At the DFT-LDA level, a 2D slab of HfSTe (ε_biax = +1.2% in plane) (remark: doubtful) shows a work function of 5.02 eV.
At the DFT (PBEsol) level, a 2D slab of vanadium diselenide (VSe₂) (ε_biax = +0.8% in plane) (remark: not the ground state) shows a work function of 5.04 eV.
According to revPBE, a 2D slab of BiGaSe₂Te has a work function of 5.19 eV.
At the DFT (PBE) level, a 2D slab of tin disulfide (SnS₂) (using the WS₂ cell parameters) shows a work function of 5.23 eV.
According to WC, a 2D slab of tin tungsten oxide SnWO₃ has a work function of 3.71 eV.
According to DFT (PBE), a sheet of TaS2 has a work function of 5.06 eV.
According to DFT (PBE), a 2D slab of tin indium selenide SnIn₂Se₄ has a work function of 5.22 eV.
At the PBE+SOC level, a 2D slab of molybdenum rhenium sulfide MoReS₄ (uniaxially strained in-plane by +0.5%, normal to a shortest lattice vector) shows a work function of 4.54 eV.
According to DFT (PBEsol), a 2D slab of GeGa₂Te₄ has a work function of 4.88 eV.
According to DFT (PBEsol), a 2D slab of copper monotelluride (CuTe) has a work function of 4.40 eV.
At the DFT (PBE) level, a 2D slab of rhodium dioxide (RhO₂) shows a work function of 7.24 eV.
At the hybrid DFT (HSE06) level, a 2D slab of SnSeTe (using the MoSeTe cell parameters) (remark: doubtful: this k-mesh is coarse for a metal) shows a work function of 5.73 eV.